Calculations on C18H12IN3O3 (P-1) with rVV10 yield an average volume per atom of 10 A^3/atom.
Calculations on the strontium mercury phosphide Sr3Hg2P4 (C2/m, no. 12) (+2% biaxial strain in the (010) plane) with r2SCAN meta-GGA yield an average volume per atom of 26 A^3/atom.